post-perovskite MgGeO3 (space group Cmcm), In substituting for Ge, 16.7% In; HSE12s; net spin magnetic moment per cell 1 μ_B; largest atomic spin magnetic moment 0.242 μ_B
tetragonal Cu2Rh5Mn (space group I4/mmm, No. 139), neutral Mn vacancy (V_Mn), 32-atom cell; DFT-r2SCAN; density of states N(E) averaged over approximately E_F ± 0.4 eV 1.150 states/eV per atom; electron spin polarization in an energy window around E_F 25.93 %; net spin magnetic moment per cell 6.559 μ_B; largest atomic spin magnetic moment 3.729 μ_B
Mg3Cd2Zn3O8 (space group Cm), Cl substituting for O (site 4 of 8), 1 in 16; DFT (LDA); calculated width of the largest electronic gap close to E_F 0.363 eV; calculated energy gap between occupied and unoccupied states 0.000 eV
monoclinic Bi3SbSTe5 (space group Cm, No. 8); r²SCAN+D3(BJ); calculated width of the largest electronic gap close to E_F 0.639 eV; calculated energy gap between occupied and unoccupied states 0.639 eV
monoclinic HgAg2SiSe3Te(010) slab (space group Cm, No. 8), 4.2 Å film; DFT-PBEsol; calculated lowest direct bandgap 1.535 eV
rhombohedral AlGa2B2As5 (space group R3m, No. 160), neutral As vacancy (V_As) (next to 4 B), 30-atom cell, from the pure elements; r²SCAN+D3(BJ) (remark: doubtful: it includes the strain energy of another functional's geometry); defect formation enthalpy ΔH_f 4.44 eV
tetragonal CdSrRb2As2 (space group P-4m2, No. 115), neutral Sr on the Rb site (Sr_Rb), 24-atom cell, from the pure elements; DFT-r2SCAN; defect formation enthalpy ΔH_f 0.01 eV
orthorhombic Mo4WNb (space group Cmm2, No. 35); mBEEF; density of states N(E) averaged over approximately E_F ± 0.2 eV 0.493 states/eV per atom
rhombohedral IrLa2Ca (space group R3m, No. 160), Y dopant on a La site (Y_La) (site 1 of 2), 1 in 14; DFT-PBEsol; density of states N(E) averaged over approximately E_F ± 0.4 eV 1.019 states/eV per atom
triclinic VTi7C2N6 (space group P1, No. 1), neutral Ti vacancy (Vac_Ti) (site 6 of 7), 32-atom cell; SOGGA; density of states N(E) averaged over approximately E_F ± 0.4 eV 0.382 states/eV per atom
tetragonal Co4Rh(101) slab (space group I4/mmm, No. 139), 10.1 Å film; DFT (LDA); E_vac − E_F 4.48 eV
tetragonal Sn4AuNi (space group P4/mmm, No. 123); DFT-PBEsol; density of states N(E) averaged over approximately E_F ± 0.2 eV 0.434 states/eV per atom
Ge5Si2C9 (space group Pm), neutral C vacancy (site 8 of 9), 32-atom cell, from the pure elements; PET-OMAD-S (machine-learned potential); defect formation enthalpy ΔH_f -0.11 eV
Sb2Te3, S dopant on a Te site (S_Te) (3-fold site) in a sheet, 1 in 36; HISS (remark: doubtful); VBM depth below vacuum 5.45 eV
tetragonal W2SO5 (space group P4mm, No. 99); DFT-PBEsol; B_0 55 GPa
In4Sb3P (space group P-43m); DFT-PBEsol; longitudinal wave velocity of the polycrystalline aggregate 3.717 km s⁻¹; transverse sound velocity v_t of the polycrystalline aggregate 1.982 km s⁻¹; Θ_D (elastic) 207.2 K
SnGe3Si (space group Cm), neutral Ge vacancy (next to 3 Si and 1 Sn), 30-atom cell, from the pure elements; r²SCAN+SOC (remark: doubtful: it includes the strain energy of another functional's geometry); defect formation enthalpy ΔH_f 1.82 eV
tetragonal Pt5Ti3 (space group P4/mmm, No. 123); DFT-HSE06; density of states N(E) averaged over approximately E_F ± 0.4 eV 0.361 states/eV per atom
tetragonal GaAgPd2(110) slab (space group P4/mmm, No. 123), 8.2 Å film; DFT-HSE06 (remark: doubtful: it includes the strain energy of another functional's geometry); surface energy σ 1.08 J/m^2
orthorhombic AgW7(010) slab (space group Cmmm, No. 65), 4.4 Å film; MACE-MPA-0 (machine-learned potential); surface energy σ 2.61 J/m^2
ScBr3, O dopant on a Br site (O_Br) in a sheet, 1 in 24; DFT-r2SCAN; unit-cell parameter a 6.676 angstrom; geometric thickness (center to center of the outermost atoms) 3.345 angstrom; average distance from the impurity site to the 2 nearest atoms 1.862 angstrom; relative change in area per atom -2.362 %
orthorhombic Ag3Cu5Pd (space group Imm2, No. 44); DFT-r2SCAN; mass per unit volume 9.932 g/cm³; average nearest-neighbor distance 2.608 angstrom; unit-cell parameter a 3.633 angstrom; unit-cell parameter b 8.229 angstrom; c-axis lattice parameter 8.364 angstrom; average bond length from Cu to its 12 closest atoms 2.691 angstrom
tetragonal GaCu2Hf2 (space group P4/mbm, No. 127), Li dopant on a Ga site (Li_Ga), 1 in 6; DFT-r2SCAN; substitution energy E_sub 1.77 eV
orthorhombic MnCr2Ta3 (space group Cmmm, No. 65); DFT-r2SCAN; mass per unit volume 13.43 g/cm³; average nearest-neighbor distance 2.652 angstrom; unit-cell parameter a 4.343 angstrom; unit-cell parameter b 13.03 angstrom; c-axis lattice parameter 3.067 angstrom; average bond length from Cr to its 8 closest atoms 2.661 angstrom